Simulation summary

crystal  space group  method  result
O6PuRbU  C2/m  r2SCAN+U  other spins edge below the valence band top 0.62 eV; other spins edge above the conduction band bottom 0.55 eV
Y2MoCoSi2C  Cm  r2SCAN  unscreened plasma energy of free electrons 2.40 eV; least unscreened plasma energy over polarisations 2.25 eV; lowest plasmon 16.90 eV; sunlight absorbed by an opaque piece 50 %; daylight through a 10 nm film 26 %; width of hyperbolic range 0.00 eV